Simulation summary

formula; system; functional; alloy formation energy referenced to the corresponding Ga2TeSe and Ga2TeS sheets [meV atom⁻¹]
Ga6Te3SeS2; two-dimensional (2D) nanosheet; MACE-MPA-0 (machine-learned potential); -0.747